According to PBE0@PBE, a β-Si3N4(0001) slab (5.8 Å film) has a calculated energy band gap of 4.42 eV. In experiments on bulk Si3N4 (amorphous), the band gap is 5.0 eV (stoichiometric).
According to rev-vdW-DF2, a nanosheet of rhombohedral GeSb2Se2Te2 (No. 160) (1 layer) has an average distance from each atom to its closest neighbor of 2.872 angstrom, a geometric thickness (center to center of the outermost atoms) of 10.97 angstrom and a unit cell dimension a of 4.112 angstrom.
According to r²SCAN, orthorhombic Ti3CoPt2GeSi2 (No. 38) (remark: doubtful: it includes the strain energy of another functional's geometry) has a Ti3Co3GeSi2–Ti3Pt3GeSi2 mixing energy (P31m endmembers as reference) of -0.149 meV per atom.
According to PBE+D3(BJ), a nanosheet of rhombohedral tantalum sulfide (TaS2) (No. 166) (5 layers) has a cleavage energy Ecl of 0.56 J/m2.
At the r²SCAN level, Ge substituting for Si (site 3 of 4) in CoNi3Si4 (Pm) (1 in 16) shows an energy of substitution of 0.58 eV.
At the PBEsol level, an ilmenite-type LiTaO3(0001) slab (19.3 Å film) (remark: doubtful: it includes the strain energy of another functional's geometry) shows a surface energy γ of 0.25 J/m2.
At the PET-OMat-S (machine-learned potential) level, Ca substituting for K in KLaTi2O6 (P4/mmm) (1 in 4) shows an energy of substitution of -2.00 eV.
At the PBEsol level, a sheet of HgGeBrCl5 (remark: doubtful: the cell and its end members may not have kept one structure) shows a ΔE_mix vs. isostructural 2D HgGeCl6 and 2D HgGeBr6 of -1.329 meV per atom.
According to PBEsol, a neutral interstitial copper atom in orthorhombic Si4C3Ge (No. 25) (32-atom cell) has a D(E) averaged from about 0.4 eV below to about 0.4 eV above EF of 0.102 states/eV per atom.
At the LDA level, a perovskite MgGeO3(001) slab (7.4 Å film) shows a conduction band minimum below the vacuum level of 5.24 eV.
At the PBEsol level, As substituting for Te in CdTe (P3m1) (1 in 18) shows a unit cell dimension a of 4.562 angstrom, a lattice parameter c of 7.495 angstrom, a doped-site bond distance d_avg, averaged over the 4 nearest neighbours of 2.580 angstrom and a change in average atomic volume of -1.352 %.
According to PBE, tetragonal ordered Na0.5K0.5H (No. 123) has a G_Hill of 13.24 GPa, a Hill-averaged Young's modulus of 31.61 GPa, an elastic tensor component C11 of 34.36 GPa, an elastic tensor component C12 of 7.91 GPa, an elastic tensor component C13 of 8.92 GPa and an elastic tensor component C33 of 34.75 GPa.